Computed values

gas-phase reaction WF6 + Si(OH)(OSiH3)3 → W(OH)F5 + SiF(OSiH3)3, second reactant: a molecular model of a lone silanol; surface modeled: silica by PBE0-D3(BJ)//ωB97X-D3(BJ) (remark: not checked against measurements; a lower saddle may exist) => activation enthalpy ΔH‡ at 298 K for the singlet pathway from isolated reactants 60.5 kJ mol⁻¹
H/Ge(111) at a coverage of one H on every top-layer Ge atom, etch step (*Ge)SiH(OH)2 + H2O(g) → *GeH + SiH(OH)3(g) (H2O breaking the last Si-Ge back bond), A_cell = 1.25 nm² by transition-state theory on HSE06-D3(BJ)//r2SCAN+rVV10 (remark: r2SCAN+rVV10 missed its lab check on barriers) => log10 of the reaction rate per free site in s⁻¹ from the gas phase at 1 Torr and 25 °C -11.7, log10 of the reaction rate per free site in s⁻¹ from the gas phase at 1 Torr and 250 °C -5.8, log10 of the reaction rate per free site in s⁻¹ from the gas phase at 1 Torr and 600 °C -2.5, log10 k (k in s⁻¹, reaction from the adsorbed state, 25 °C) -7.2, log10 k (k in s⁻¹, reaction from the adsorbed state, 250 °C) 1.1, log10 k (k in s⁻¹, reaction from the adsorbed state, 600 °C) 5.5
cubic Y2O3, (Ge_Y + H_i) complex, q = 0, Y site (6 × O, 2.28 Å) by r²SCAN => Y Bader charge averaged over 2 atoms located 3.3 Å from the center of the defect 2.21 e, Bader effective charge of an individual Y atom at a distance of 3.5 Å from the defect center 2.21 e, Bader effective charge of an individual O atom at a distance of 3.6 Å from the defect center -1.47 e, Bader effective charge of an individual Y atom at a distance of 4.0 Å from the defect center 2.20 e, O Bader charge averaged over 2 atoms located 4.0 Å from the center of the defect -1.46 e, Bader effective charge of an individual Y atom at a distance of 4.1 Å from the defect center 2.20 e
amorphous In-Ga-Zn-O (In:Ga:Zn = 1:2:1), O atom (of a hydroxyl; neighbours Ga at 1.93 Å (which has 5 O), Ga at 1.94 Å (4 O); H at 0.970 Å; 0.97 Å from the defect) at interstitial H (charge +1; as a hydroxyl; nearest metals Ga at 2.5 Å, Ga at 2.5 Å, Zn at 2.9 Å, In at 3.0 Å and In at 3.9 Å) by LAK with a full core hole on r2SCAN geometries (remark: such values missed their lab check; a learned potential made the glass) => O K-edge XANES onset shift (same atom, with defect minus without) 1.61 eV, shift of the intensity-weighted mean energy of the O K-edge absorption vs. the same atom with the defect absent 0.84 eV
SiH2I2(ad) → SiHI2(ad) + H(ad) on Co/Si-terminated CoSi(100) precovered with 20.5 × 10¹⁴ Co atoms/cm², slab cell with a surface area of 1.17 nm² by harmonic transition-state theory on RPBE//rev-vdW-DF2 (remark: an adsorbed state may be short-lived; it may split as it lands; the saddle is mainly another motion than the bond's breaking; further bonds break past the saddle) => log10(kf/s⁻¹) at 200 °C 11.0, log10(kf/s⁻¹) at 300 °C 11.3, log10(kf/s⁻¹) at 400 °C 11.5
Hf on Si's site near the interface of monoclinic HfO2(001) on amorphous SiO2, 0.9 Å into the amorphous SiO2 from interface 2, at a site bonded to 4 O, Fermi level at the VBM of monoclinic HfO2, against hcp Hf and Si by r²SCAN (remark: one site in one model; not checked against measurements) => defect formation energy in charge state 0 -1.69 eV, defect formation energy in charge state -1 3.06 eV
N1 Nb1 [P-6m2, No. 187], Mn_Nb center by optB86b-vdW on r2SCAN geometries (remark: not checked against measurements) => Mn impurity formation energy, referenced to bulk Mn and bulk Nb 2.35 eV
rhombohedral LaAlO3 [R-3c, No. 167], Sb_Al center, most stable configuration of each charge state by HSE (remark: rough, as the host's stress is far from linear; not checked against measurements) => defect level E(+2/0) − Ev, hydrostatic strain with ΔV/V₀ = -1.5% 4.525 eV, defect level E(+2/0) − Ev, hydrostatic strain with ΔV/V₀ = +1.5% 4.305 eV, (+2/0) charge transition level above the VBM at +2% biaxial strain in the (001) plane 3.927 eV
alpha-quartz GeO2 [P3121, No. 152], (P_Ge + v_Ge) complex, most stable configuration of each charge state by HSE (remark: depends on the cell's size; not checked against measurements) => algebraically smallest eigenvalue of Pij, the elastic dipole tensor, in the -1 charge state with EF at the valence-band edge (positive if the crystal expands) -22.9 eV, middle of the three eigenvalues of the elastic dipole P, charge state q = -1, Fermi level pinned at the VBM, P > 0 for expansion -5.4 eV, maximum eigenvalue of the elastic dipole tensor Pij for q = -1 and EF = E_VBM (positive = expansive) 2.5 eV
HCl-loaded (6.5 per nm²) AlN(10-10) with one OH bound to each top Al and one H bound to each top N, 0.93 nm² slab cell by r2SCAN+rVV10 (remark: a rebuilt layer, which a real surface needn't reach; the starting surface has a lower form) => total number of ruptured back bonds in the cell 16
freestanding (-111)-oriented monoclinic ZrO2 (P21/c) thin film with a thickness of 6 cation layers, clean surfaces, 1 Be substituting for Zr and 1 O vacancy per 44 Å² cell, dopants in the subsurface (second) cation layer by LDA on r2SCAN+rVV10 geometries (remark: not checked against measurements; includes a lasting rearrangement of the host; includes a move of the O vacancy to the surface) => solution energy per Be from wurtzite-type (B4) BeO, precipitating monoclinic ZrO2 2.335 eV per Be, change in vacuum-level offset upon doping (face nearer the dopants minus far face) -0.23 eV
antipolar orthorhombic (Pbca) Hf0.5Zr0.5O2 with La on 6.25% of the cation sites, compensating vacancies on 1.56% of the O sites and uncompensated vacancies on 3.12% of the O sites, stress-free, one quasi-random Hf15Zr15La2O61 cell by r²SCAN (remark: not checked against measurements) => shortest edge length of the pseudo-cubic unit cell 5.043 Å, intermediate edge length of the pseudocubic cell 5.111 Å, longest cell edge in the pseudocubic setting 5.275 Å
single Ni adatom at a close-packed step of Cu(100) by transition-state theory on PBEsol with r2SCAN+rVV10's prefactor (remark: the same calculation in r2SCAN+rVV10 missed its lab check on barriers) => per-path rate constant for interlayer hopping down the step at 25 °C 3.6e-10 s⁻¹, per-path rate constant for interlayer hopping down the step at 100 °C 1e-05 s⁻¹, per-path rate constant for interlayer hopping down the step at 250 °C 1.2 s⁻¹, per-path rate constant for interlayer hopping down the step at 400 °C 760 s⁻¹
Cd1 Te1 [F-43m, No. 216], (100) facet, slab thickness 19.7 Å, 1×1 cell, relaxed, interplanar spacing at the cleavage plane 1.64 Å, terminations Te and Cd, Cd side, Cd site at depth 2.05 Å from the outermost atom by r²SCAN (remark: the clean faces are a reconstruction, which may need heat to form; may depend on the slab's thickness) => outward displacement from the ideal bulk position 0.05 Å, lateral atomic relaxation from the bulk-truncated position 0.05 Å, Bader charge 0.55 e, d_min(Cd-Te) 2.837 Å, local magnetic moment 0.00 Bohr magnetons
beta-Si3N4, Ir_Si center, charge -2, spin 1/2, about C1 symmetry, nucleus: Ir with 5 N at 2.01 to 2.43 Å, part of the defect and with the most spin by r2SCAN on HSE06 geometries (remark: transition-metal guests' couplings missed their lab check; the ground state is unsure; the orbital term is left out, and may be large; the isotropic part lacks core polarization; in a test radical the isotropic part was over 25% off the all-electron value) => anisotropic ¹⁹³Ir hyperfine constant b (A∥ = a + 2b) 23.5 MHz
surface reaction HCOOH_ads → HCOO_ads + H_ads on Mo(110) with 7.1 × 10¹⁴ cm⁻² of preadsorbed CO, slab cell with a surface area of 1.12 nm² by optB88-vdW//rev-vdW-DF2 (remark: not checked against measurements) => reaction energy relative to isolated adsorbed species, without coadsorbate interactions -0.89 eV
surface reaction N2H4(ads) → 2 NH2(ads) on Ru(10-15) with 1.8 EtCp per nm² coadsorbed, slab cell with a surface area of 1.69 nm² by harmonic transition-state theory on RPBE//rev-vdW-DF2 (remark: any barrier to entering the layer is left out) => log10 of the unblocked reaction probability per gas-surface encounter at 300 °C (no blocking by the layer) -0.6
additional Br atom in a-Ti37Al27C36, mean across supercells, quantum tunneling not included by PBEsol + harmonic transition-state theory on rescaled r2SCAN geometries and vibrations (remark: not checked against measurements; a most stable site has a host atom moved to another place, and a lower one may have been missed; mostly host atoms move at a saddle, so the prefactor is poor; a site's energy may be too low, if the glass itself settled; the chain of hops may not join up in DFT; the glass itself settled at a site, which makes this unsure; for H in metallic glasses such barriers are mostly above the measured ones; a learned potential made the glass; may be off by several orders of magnitude) => log10 diffusivity (m²/s, 25 °C) -61.5, log10 diffusivity (m²/s, 100 °C) -50.6, log10 diffusivity (m²/s, 400 °C) -31.2
Si–Br bond-breaking reaction in water between HF and the Si(SiH3)3–Br cluster model of halogen-etched Si, 1 M etchant, 6 more waters treated explicitly, associative channel by LC-ωPBE-D3(BJ)/SMD//B3LYP-D4 (remark: this method missed its lab check; in ωB97M-V/SMD it lies below a neighboring minimum, so is no barrier from that side) => free energy at 25 °C of the second activated complex (2 hydrogen transfers) relative to the sum of the individual reactant free energies -1.9 kJ mol⁻¹
the reaction Ti(CH3)2(Cp)* → Ti(CH3)(Cp)* + CH3* on Si/Ti-terminated C54-TiSi2(131) (axes a < b < c) by harmonic transition-state theory on r2SCAN+rVV10//rev-vdW-DF2 (remark: the same calculation in rev-vdW-DF2 missed its lab check on barriers) => log10(kf/s⁻¹) at 200 °C 12.6, log10(kf/s⁻¹) at 300 °C 12.6, log10(kf/s⁻¹) at 400 °C 12.7, log10 kb (s⁻¹ per site, unit coverages) at 300 °C 7.9
amorphous In-Zn-O with In:Zn = 1:1, O atom (bonded to 1 In and 3 Zn; 2.57 Å from the defect) at an O vacancy with one H 2.3 Å away (charge -1; as H on metal; the missing O was bonded to 1 In and 3 Zn; the metals nearest to the vacant site are In at 1.5 Å, Zn at 1.7 Å, Zn at 1.9 Å, Zn at 2.4 Å and Zn at 3.4 Å) by HSE06 on r2SCAN geometries (remark: such values missed their lab check; a learned potential made the glass; it may ionize in a larger cell; metals trap two of the electrons, and in HSE06 such forms are almost never as stable as charge +1) => oxygen-17 quadrupolar coupling C_Q -3.97 MHz
amorphous In-Ga oxide (In:Ga = 3:1), O atom (of a hydroxyl; neighbours Ga at 2.05 Å (which has 5 O), In at 2.20 Å (6 O), In at 2.47 Å (5 O); H at 1.000 Å; 1.0 Å from the defect) at interstitial H (charge +1; as a hydroxyl; nearest metals Ga at 2.4 Å, In at 2.6 Å, In at 2.7 Å, In at 2.9 Å and In at 3.1 Å) by HSE06 ΔSCF on r2SCAN geometries (remark: a learned potential made the glass; without the cell's charged background, about 0.2 eV higher per unit of positive charge) => ΔBE(O 1s) relative to the O mean in the defect-free film 1.20 eV
H-loss step SiHN(CH3)2* → SiN(CH3)2* + H* on the ScSi(010) slab (Sc/Si-terminated, bulk cell edges c < a < b) by rev-vdW-DF2 (remark: not checked against measurements) => reaction energy relative to isolated adsorbed species, without coadsorbate interactions -0.15 eV
tetragonal (P42/nmc) HfO2 with Ba on 6.25% of the cation sites and Nb on 12.5% of the cation sites, stress-free, one quasi-random Hf26Nb4Ba2O64 cell by r2SCAN+rVV10 (remark: the tetragonal cell is distorted, and is tetragonal only on average) => effective coordination number of niobium 5.2, average first-shell bond length of Nb 1.960 Å, effective coordination number of hafnium 6.2, average first-shell bond length of Hf 2.121 Å, effective coordination number of barium 7.7, average first-shell bond length of Ba 2.556 Å